Computed values

Calculations on the gas-phase dissociative ionization e⁻ + iPr → CH3CH + CH3⁺ + 2 e⁻ (parent molecule: isopropyl radical) with PBE0-D3(BJ)//ωB97X-D3(BJ) (remark: not checked against measurements; a ground state's spin is unsure) yield a thermodynamic threshold energy at 0 K of 14.16 eV. With ωB97M-V//ωB97X-D3(BJ), we obtain for the gas-phase dissociative electron attachment e⁻ + SiF(NH2)2 → SiF(NH2)⁻ + NH2 (remark: not checked against measurements) a thermodynamic threshold energy at 0 K of 2.74 eV. Calculations on the gas-phase dissociative electron attachment e⁻ + RhCp(CO)(CNMe) → Rh(CO)(CNMe) + Cp⁻ (CNMe: methyl isocyanide) with B2GP-PLYP-D3(BJ)//ωB97X-D3(BJ) (remark: not checked against measurements) yield a thermodynamic threshold energy at 0 K of 1.99 eV. Calculations on the VO + F⁻ channel of DEA to gaseous VOF with PBE0-D3(BJ)//ωB97X-D3(BJ) (remark: not checked against measurements) yield a thermodynamic threshold energy at 0 K of 2.25 eV. Calculations on the gas-phase dissociative electron attachment e⁻ + TiCl3(OMe) → TiCl3 + OCH3⁻ with ωB97M-V//ωB97X-D3(BJ) (remark: not checked against measurements; unsure, as CCSD(T) disagrees) yield a thermodynamic threshold energy at 0 K of 2.35 eV. Calculations on the OCH3 + O⁻ channel of DEA to gaseous CH3OO (parent molecule: methylperoxyl radical) with PBE0-D3(BJ)//ωB97X-D3(BJ) (remark: not checked against measurements) yield a thermodynamic threshold energy at 0 K of 1.23 eV. Calculations on the gas-phase dissociative electron attachment e⁻ + AsMe2(NHMe) → AsMe(NHMe)⁻ + CH3 with r2SCAN-D4//ωB97X-D3(BJ) (remark: not checked against measurements) yield a thermodynamic threshold energy at 0 K of 1.84 eV. With PBE0-D3(BJ)//ωB97X-D3(BJ), we obtain for dissociative electron ionisation of isolated CH3CHF (products: CHF, CH3⁺, 2 e⁻) (parent molecule: 1-fluoroethyl radical) (remark: not checked against measurements) a thermodynamic threshold energy at 0 K of 14.05 eV.